According to r2SCAN on HSE06 geometries, a complex of a nitrogen substitutional on oxygen and a tin substitutional on hafnium in m-HfO2 (charge +2, spin 1/2, on the O site with 3 Hf at a mean 2.08 Å, about C1 symmetry) has a net spin on all the Hf atoms of 0.01 electrons, a net spin on all the N atoms of 0.77 electrons, a net spin on all the O atoms of 0.23 electrons and a net spin on all the Sn atoms of 0.00 electrons.